1. natively oxidised molybdenum (modelled by amorphous MoO3 with 4.1 OH per square nanometre) against amorphous SiO2 with 4.1 OH per square nanometre, initial uptake of HfCl4 after the inhibitor butylphosphonic acid (100 Pa; a full layer wherever it stays), precursor at 10 Pa: transition-state theory on rev-vdW-DF2//r2SCAN+rVV10 (no better than guessing on published processes) (remark: this method missed its lab check on sticking probabilities; first steps on ideal surfaces, not a film's selectivity; one patch of a glass that a learned potential made; the slab has a lower form; this approach missed its lab check on selectivity; uptake on SiO2 may be too high; uptake on oxidised Mo is rough) log10 of the uptake rate on oxidised Mo over that on SiO2 (150 °C) 0.0, log10 of the uptake rate on oxidised Mo over that on SiO2 (250 °C) 0.0, log10 of the uptake rate on oxidised Mo over that on SiO2 (350 °C) 0.0